Simulation summary

The etch step (*O)3SiF + HF(g) → (*O)2SiF2 + *OH (HF breaking the Si-O back bond, with a neighbouring group of the surface as the proton's relay) on a-SiO<sub>2</sub> (1.4 free OH nm⁻²) (at the Si that starts bonded to F at 1.58, O at 1.63, O at 1.63 and O at 1.65 Å, whose 1.63 Å bond breaks, 1.45 nm² cell) was studied in RPBE//r²SCAN+rVV10 (remark: not checked against measurements; one patch of a glass that a learned potential made; one site of one small amorphous model; other bonds change too; the surface is metastable, as it has a lower form), where its E(product) − E(separated reactants) equals -0.70 eV. Within RPBE on r²SCAN geometries, interstitial Ta in amorphous W<sub>39</sub>Si<sub>23</sub>N<sub>38</sub> (relaxed from the largest voids, mean over sites) (remark: not checked against measurements; a learned potential made the glass; the glass settled further at some sites) is found to have a solution energy with respect to elemental bulk Ta of -0.33 eV. An In atom (bonded to 6 O; 2.84 Å from the defect) at interstitial H (charge +1; as a hydroxyl; nearest metals Zn at 2.4 Å, Ga at 2.5 Å, Ga at 2.5 Å, In at 2.7 Å and In at 2.8 Å) in In-Ga-Zn oxide (amorphous, 1:4:1 metal atomic ratio) was studied in LAK on r²SCAN geometries (remark: such values missed their lab check, which had only other elements; a learned potential made the glass), where its nuclear quadrupole interaction constant C_Q(¹¹⁵In) equals -215 MHz. Within HSE06, a S-for-O substitution adjacent to a S-for-O substitution in beta-gallium oxide (charge +1, spin 1/2, on the O site with 3 Ga at a mean 1.91 Å and the O site with 3 Ga at a mean 1.91 Å, about Ci symmetry, nucleus: Ga with 4 O at 1.83 to 1.86 Å, 4.77 Å from the atom with the most spin, mean of 2 alike) (remark: this charge is never the stable one; the sign means little, as η is near 1) is found to have a ⁶⁹Ga quadrupolar coupling constant C<sub>Q</sub> of -14.5 MHz and a η of 0.98. Within r²SCAN, an O atom (bonded to 3 Ga; 3.18 Å from the defect) at interstitial H (charge -1; as a hydroxyl; nearest metals Ga at 2.3 Å, Ga at 2.4 Å, Ga at 2.6 Å, Zn at 2.7 Å and Ga at 3.1 Å) in a-GaZnO (Ga:Zn = 5:1) (remark: such values missed their lab check; a learned potential made the glass; metals trap two of the electrons) is found to have a ¹⁷O C_Q of 5.66 MHz and a quadrupole asymmetry parameter η of 0.47. Within harmonic transition-state theory on r²SCAN+rVV10//rev-vdW-DF2, the reaction Co(CH3N(CH3)CH2CHN(CH3)CH3)* → Co* + CH3N(CH3)CH2CHN(CH3)CH3* on Co/Si-terminated CoSi2(110) (remark: the same calculation in rev-vdW-DF2 missed its lab check on barriers) is found to have a log10 k<sub>fwd</sub> (s⁻¹) at 200 °C of 9.0, a log10 k<sub>fwd</sub> (s⁻¹) at 300 °C of 9.7, a log10 k<sub>fwd</sub> (s⁻¹) at 400 °C of 10.2 and a log10 of the reverse reaction rate per site in s⁻¹ at unit coverages and 300 °C of 5.0. Within r²SCAN, a Ga atom (bonded to 4 O; to 5 O without the defect; 2.26 Å from the defect) at an O vacancy (charge +2; the missing O was bonded to 1 In, 1 Ga and 2 Zn; nearest metals Zn at 1.5 Å, Ga at 2.3 Å, In at 2.4 Å, Ga at 3.2 Å and Zn at 3.3 Å) in amorphous InGaZnO4 of low density (5.53 g/cm³) (remark: not checked against measurements; a learned potential made the glass; without the cell's charged background, about 0.2 eV higher per unit of positive charge; with the core hole its sign may differ) is found to have an initial-state Ga 1s core-level shift (CLS) from the mean Ga binding energy in the defect-free film of -0.46 eV and a ΔE<sub>B</sub>(Ga 1s, initial state) with respect to the same site in the defect-free cell of -0.38 eV. Within r²SCAN, an O atom (bonded to 2 In, 1 Ga and 1 Zn; 3.08 Å from the defect) at interstitial H (charge -1; as a hydroxyl; nearest metals In at 2.3 Å, Zn at 2.3 Å, Zn at 2.6 Å, In at 2.7 Å and In at 2.8 Å) in In-Ga-Zn oxide (amorphous, 3:1:1 metal atomic ratio) (remark: not checked against measurements; a learned potential made the glass; it may ionize in a larger cell; metals trap two of the electrons, and in HSE06 such forms are almost never as stable as charge +1; without the cell's charged background, about 0.2 eV higher per unit of positive charge; with the core hole its sign may differ) is found to have an initial-state O 1s core-level shift (CLS) from the mean O binding energy in the defect-free film of 0.19 eV and a ΔE<sub>B</sub>(O 1s, initial state) with respect to the same site in the defect-free cell of -0.21 eV. An O atom (bonded to C; O-C 1.15 Å) of intact adsorbed Mo(CO)6 on clean hexagonal La<sub>2</sub>O<sub>3</sub>(0001) (coverage 0.83 per nm²) was studied in HSE06 ΔSCF on r²SCAN+rVV10 geometries (remark: its lab check passed, but had no case like this; a bond of the surface opens; a little less sure, as it converged slowly), where its binding energy E<sub>b</sub> of the oxygen 1s level with respect to the vacuum level of the surface without adsorbates (calibrated to one measured line) equals 537.43 eV. the aqueous oxidation of the Si-H bond of Si(OSiH3)2(SiH3)-H (a cluster model of silicon's native oxide) by H2O2 with HF (3 further explicit waters, etchant at 1 mol/L, its parts already together, multistep oxidation) was studied in ωB97M-V/SMD//B3LYP-D4 (remark: this method missed its lab check), where its gas-phase electronic component of the free-energy barrier at 25 °C equals 104.7 kJ mol⁻¹, its solvation part of ΔG<sub>act</sub> (continuum model, T = 25 °C) equals -30.3 kJ mol⁻¹, its ΔZPE‡ at 25 °C equals -2.1 kJ mol⁻¹, its thermal contribution to the activation enthalpy (excluding zero-point energy) at 25 °C equals -0.5 kJ mol⁻¹ and its entropic component of the activation free energy (−TΔS, 25 °C) equals 58.1 kJ mol⁻¹. Within PBEsol on r²SCAN geometries, Sb impurity in NiSi<sub>2</sub> (nickel disilicide) (space group Fm-3m, no. 225) (rich limits set by the pure elements or spontaneous vacancies, ignoring other compounds) (remark: not checked against measurements) is found to have an equilibrium E<sub>a</sub> for interstitial diffusion from the ground-state site, Ni-rich of 5.93 eV and an equilibrium E<sub>a</sub> for interstitial diffusion from the ground-state site, Si-rich of 5.25 eV. Within TASK on r²SCAN geometries, ZnO (P63mc) with S on 1.39% of the O sites (5.9×10²⁰ cm⁻³) (periodic array of neutral dopants, at the undoped r2SCAN lattice, no spin-orbit coupling) (remark: not checked against measurements) is found to have a VBM energy of the doped crystal relative to the pristine VBM, after alignment at the host cores of 0.026 eV, a Bloch character retained by the valence band edge of 97 %, a proportion of the VBM wavefunction residing on S of 2.7 %, a shift of the conduction band minimum on doping, referenced to the host atomic cores of 0.049 eV, a remaining spectral weight at the bottom of the conduction band of 99 % and an atom-projected weight of S at the conduction band edge E<sub>C</sub> of 0.7 %. Within r²SCAN, amorphous indium gallium oxide (In:Ga = 1:2 in atomic ratio) with interstitial oxygen (remark: a learned potential made the glass; not checked against measurements, and a related check on crystals missed) is found to have a standard deviation of the (0/-2) charge transition level over sites of 0.16 eV. An O atom (bonded to 2 In and 1 Zn; 2.88 Å from the defect) at an O vacancy (charge 0; the missing O was bonded to 2 In and 1 Zn; nearest metals In at 1.2 Å, In at 2.1 Å, Zn at 2.2 Å, Zn at 3.1 Å and In at 3.4 Å) in a-InZnO (In:Zn = 5:1) was studied in r²SCAN (remark: such values missed their lab check; a learned potential made the glass; the sign means little, as η is near 1), where its ¹⁷O C_Q equals -4.03 MHz and its quadrupole asymmetry parameter η equals 0.94. The reaction Ga* + PEt3(g) → Ga(PEt3)* at a top Ga atom (originally bonded to 5 F) on (01-12) GaF<sub>3</sub> at the fivefold site (2.01 nm² cell) was studied in r²SCAN+rVV10 (remark: not checked against measurements; a state may be metastable), where its ΔE<sub>uptake</sub> of the ligand equals -2.60 eV. Within r²SCAN, Lu on Hf's site next to a vacancy of O in monoclinic HfO2 (space group P21/c) (charge +1, on the O site with 3 Hf at 2.04 to 2.14 Å) (remark: such values missed their lab check, which had only other elements; the frozen core may make Hf's shifts 10 to 20% too large) is found to have an initial-state Hf 4f core-level binding energy shift relative to the pristine crystal for an atom 2.8 Å from the defect center of 0.22 eV, an initial-state Hf 4f core-level binding energy shift relative to the pristine crystal for an atom 3.2 Å from the defect center of 0.40 eV, an initial-state Hf 4f core-level binding energy shift relative to the pristine crystal for an atom 4.4 Å from the defect center of 0.06 eV and an initial-state Hf 4f core-level binding energy shift relative to the pristine crystal for an atom 5.3 Å from the defect center of 0.45 eV. the reaction 2 NiCp(NO)(g) + 5 [Al(CH3)2Cl]2(g) + 25/2 H2(g) → Ni2Al3(s) + 2 AlCp(g) + 5 Al(CH3)Cl2(g) + 15 CH4(g) + 2 NH3(g) + 2 H2O(g) was studied in optB88-vdW//rev-vdW-DF2 (remark: this method missed its lab check, putting depositions too far uphill), where its electronic contribution to the reaction energy equals -9.85 eV, its free energy change of the reaction at 200 °C, 1 bar of each gas equals -12.34 eV, its free energy change of the reaction at 300 °C, 1 bar of each gas equals -13.20 eV and its free energy change of the reaction at 400 °C, 1 bar of each gas equals -14.00 eV. the HCHO adsorbate on molybdenum (110) with ethylbenzene preadsorbed at an areal density of 1.7 nm⁻² (1.75 nm² cell, PhEt: ethylbenzene) was studied in rev-vdW-DF2 (remark: the search may have missed a lower arrangement of the layer), where its net charge of the adsorbed species by Bader analysis equals -1.04 e, its change in surface work function after adsorption equals -0.02 eV and its highest harmonic vibrational frequency of the adsorbate equals 2911 cm^-1. substitutional Ni on the Al site at the Σ3 (112)[1-10] symmetric tilt grain boundary of CsCl-type RhAl (one solute atom per 0.87 nm²) was studied in RPBE (remark: not checked against measurements), where its free-surface minus interface segregation energy per solute atom (Rice-Wang, negative = embrittling), with the solute at its as-cleaved surface site equals 0.65 eV. Within LAK on r²SCAN geometries, a Zn atom (bonded to 5 O; 3.06 Å from the defect) at interstitial H (charge -1; as H on metal; nearest metals Zn at 1.6 Å, In at 2.2 Å, Zn at 2.4 Å, Zn at 3.1 Å and In at 3.3 Å) in amorphous In-Zn oxide (In:Zn = 1:2) (remark: such values missed their lab check; a learned potential made the glass; usually not the lowest form at this charge) is found to have a ⁶⁷Zn quadrupole coupling C_Q (eQV_zz/h) of 17.0 MHz. A Zn atom (bonded to 4 O; 2.83 Å from the defect) at an O vacancy with one H 2.1 Å away (charge -1; as H on metal; the missing O was bonded to 1 Ga and 3 Zn; the metals nearest to the vacant site are Ga at 1.5 Å, Zn at 1.7 Å, Zn at 1.8 Å, Zn at 2.0 Å and Zn at 3.3 Å) in In-Ga-Zn oxide (amorphous, 1:1:2 metal atomic ratio) was studied in HSE06 on r²SCAN geometries (remark: such values missed their lab check; a learned potential made the glass; it may ionize in a larger cell; metals trap two of the electrons, and in HSE06 such forms are almost never as stable as charge +1), where its ⁶⁷Zn quadrupole coupling C_Q (eQV_zz/h) equals 21.8 MHz. As at an interstitial site in zinc blende boron phosphide (charge +1) was studied in PBEsol (partly with r²SCAN force constants) + T-matrix (remark: not checked against measurements; from a small supercell, whose images affect the defect strongly), where its lowest resonant phonon-scattering frequency, sharp or broad, from the scattering phase shifts equals 3.2 THz. *CH<sub>2</sub>C(O)CHCC → *CHC(O)CHCC + *H over Rh(100) was studied in harmonic transition-state theory on r²SCAN+rVV10//rev-vdW-DF2 (remark: the same calculation in rev-vdW-DF2 missed its lab check on barriers), where its log10 k<sub>fwd</sub> (s⁻¹) at 200 °C equals 4.3, its log10 k<sub>fwd</sub> (s⁻¹) at 300 °C equals 6.0, its log10 k<sub>fwd</sub> (s⁻¹) at 400 °C equals 7.1 and its log10 of the reverse reaction rate per site in s⁻¹ at unit coverages and 300 °C equals 7.7. the reaction Al(N(CH3)2)2(Cp)* → Al(N(CH3)2)(Cp)* + N(CH3)2* on Al/Cu-terminated θ-CuAl2(101) was studied in rev-vdW-DF2 (remark: this method missed its lab check), where its E<sub>a</sub>,app (from the gas-phase reactant) equals -1.96 eV.